crystal  symmetry  system  theory  remark  result
monoclinic Ga₂O₃  -  (100) facet, film thickness 17.9 Å  PET-OMat-S (machine-learned potential)  -  surface energy σ 0.4 J m⁻²
Ge₇C  P3m1  neutral Ge vacancy defect (site 7 of 7), supercell of 32 atoms  DFT-PBEsol  doubtful  near-Fermi-level density of states (DOS, window half-width ≈ 0.4 eV) 0.224 states/eV per atom
SnGe₇  P3m1  Bi dopant on a Sn site, on 1 of 4 sublattice sites  PET-OMat-S (machine-learned potential)  -  ΔE_sub 0.6 eV
Hf₂SnS₃Se₃  -  Te dopant on a Se site (site 3 of 3) in a sheet, on 1 of 9 sublattice sites  DFT-PBE  -  EA 5.5 eV